Computed values

PBEsol predicts that triclinic Zn₂Cd₂MgO₅ (P1) (under biaxial strain of -2% in the (001) plane) (remark: doubtful: it relaxed to a cell whose proportions differ from the given one's by over 8%) has an atomic volume of 13.3 Å³/atom.

r2SCAN gives MgCd4O5 (I4/m) (+2% uniaxial strain along [100], other dimensions held) a longitudinal stress in uniaxial tension (+) or compression (−) of 4.039 GPa.

HSE06+D3(BJ) gives trigonal ordered VS₁.₅Se₀.₅ (P3m1) a maximum spin magnetic moment on a single atom of 1.162 μ_B.

evGW@r2SCAN gives monoclinic ZrAg₂Ba₂Se₄S (Cm) a theoretical minimum direct energy gap of 1.585 eV.

PBEsol predicts that cubic Bi₄Au₃La₃ (I4̄3d) (P = 2 GPa) has an atomic volume of 26.3 Å³/atom.

Experiment gives Si (diamond-type) a band gap of 1.1 eV (indirect). LDA (VWN) gives Si-V a theoretical band gap Eg of 0.00 eV.

In the lab, BiOF (matlockite (PbFCl) type, P4/nmm) shows a band gap of 3.6 eV. r2SCANh gives rhombohedral BiOF (R3̄m) a theoretical minimum direct energy gap of 4.450 eV.

HSE06+D3(BJ) predicts that triclinic Sb₆SeS₅ (P1) (P = 0.5 GPa) has a theoretical band gap Eg of 0.00 eV.

SCAN gives orthorhombic AlTiO₃ (Pnma) (remark: doubtful: so small a gap may close between the k-points) an optical reflectance for 589 nm light of 10.51 %, a n at 589 nm of 1.955, a k (589 nm) of 0.084, a n at 193 nm of 2.425 and a k (193 nm) of 1.175.

SevenNet-0 (machine-learned potential) gives cubic Sb₄SiSe₈ (F4̄3m) a formation energy per atom of -0.28 eV/atom.

PET-OMat-S (machine-learned potential) gives MgRh2Zn3Si2 (P3m1) a formation energy per atom of -0.45 eV/atom.

BEEF-vdW gives tetragonal MnHg₄Se₄Te (I4̄) a net magnetic moment μ of 0.50 μB/atom.

PBEsol predicts that tetragonal AlFe₂Ta (P4/mmm) (lattice parameters set to VFe₂Al values) (remark: without LO-TO splitting) has a highest-frequency Γ mode without LO–TO splitting of 447 cm^-1.

PBEsol gives tetragonal MnRb₃O₄ (I4̄2m) a maximum spin magnetic moment on a single atom of 1.396 μ_B.

PBEsol predicts that tetragonal PdPtCoSi₃ (P4mm) (P = 15 GPa) has an electronic DOS in a window of about ±0.2 eV centered on the Fermi energy of 0.475 states/eV per atom.

PET-OMAD-S (machine-learned potential) gives orthorhombic Ge₂Sn₂STe₃ (Pmmm) a lowest zone-center optical phonon frequency (negative if imaginary) of -144.3 cm^-1.